substitutional Mg impurity at a lattice site 3.6 Å beneath the (100) surface of Cu | r2SCAN+rVV10 on rescaled rev-vdW-DF2 geometries (remark: the same calculation in rev-vdW-DF2 missed its lab check on pure metals) | substitution energy (Mg taken from solid Mg, Cu returned to solid Cu): 0.05 eV | segregation energy (from the like site 5.4 Å deep, negative if this site is favored): -0.01 eV
baddeleyite-type HfO2, W on the Hf site (WHf), charge -2, spin 1, about C1 symmetry, nucleus: W with 6 O at 2.03 to 2.36 Å, part of the defect and with the most spin | HSE06 (remark: transition-metal guests' couplings missed their lab check; this charge is never the stable one; the orbital term is left out, and may be large; the isotropic part lacks core polarization; in a test radical the isotropic part was over 25% off the all-electron value) | axial ¹⁸³W hyperfine coupling b (A∥ = a + 2b): 6.77 MHz
SiMe2(NMe2)2 adsorbed on bare Mo(110), coverage 0.89 per nm², reacted: split into SiC5H15N2 (on Mo) and CH3 (on Mo), 1 Si-C bond opened | vdW-DF2 (remark: the same calculation in r2SCAN+rVV10 missed its lab check; other products may be lower) | reactive adsorption energy from the gas (negative if exothermic): -0.56 eV
Si2N2O (amorphous), reaction Si-O + NH3 → Si-NH2 + H-O of one molecule with one Si-O bond, for one representative 1.61 Å Si–O bond, attacked Si coordinated by 1 O and 3 N, leaving O by 2 Si, Si–O–Si angle 163° | r2SCAN+rVV10 (remark: this method missed its lab check on reaction energies; a learned potential made the glass; other bonds change too) | free energy of reaction (each gas at 1 bar, 25 °C): 1.66 eV | free energy of reaction (each gas at 1 bar, 400 °C): 2.33 eV | free energy of reaction (each gas at 1 bar, 900 °C): 3.19 eV
aqueous cleavage of the Si-O bond of SiF2-O in the ring SiF2O(SiH2O)4 (a cluster model of SiO2) by acid hydrolysis with H3O⁺, 3 extra explicit H2O, [etchant] = 1 M, associative pathway | B3LYP-D4/C-PCM (remark: this method missed its lab check; probably too high, as the hydronium must stay beside the bond) | Gibbs energy rise at 25 °C (between the two points that set ωB97M-V's barrier): 77.7 kJ/mol
amorphous InGaZnO_x (In/Ga/Zn molar ratio 2/1/3), O atom (bonded to 1 In, 1 Ga and 2 Zn at 1.89 to 2.20 Å), quenched structure 1, no defects | r2SCAN (remark: such values missed their lab check; a learned potential made the glass; the sign means little, as η is near 1) | quadrupole coupling C_Q of ¹⁷O: 1.31 MHz | field-gradient asymmetry η: 0.93
amorphous SiO2 with 4.1 OH per nm², HfCl4 adsorbed on a full inhibitor layer of trimethoxy(propyl)silane (bound by Si(nPr)(OMe)3 + H* → SiC5H13O2* + CH4O; 2.8 per nm²), less one molecule per cell,, 1.45 nm² cell | transition-state theory on rev-vdW-DF2//r2SCAN+rVV10 (remark: not checked against measurements; one patch of a glass that a learned potential made; the slab has a lower form; with estimated vibrations) | Arrhenius activation energy of molecular desorption (250 °C): 1.06 eV | log10 of the rate constant of molecular desorption in s⁻¹ (150 °C): 5.0 | log10 of the rate constant of molecular desorption in s⁻¹ (250 °C): 7.5 | log10 of the rate constant of molecular desorption in s⁻¹ (350 °C): 9.1
substrate-free ZrO2 film 6 cation layers thick, cut parallel to the (-111) plane of the monoclinic P21/c crystal, yttrium doping in the outermost cation plane, 2 Y in place of Zr plus 1 O vacancy per 44 Å², bare surfaces | one-shot HSE06 on r2SCAN+rVV10 orbitals and geometries (remark: not checked against measurements; the k-mesh can miss a band edge) | ionisation energy (face near the dopants): 6.55 eV | ionisation energy (far face): 7.60 eV | electron affinity (face near the dopants): 1.48 eV | electron affinity (far face): 2.52 eV | computed band gap (counting any surface states): 5.07 eV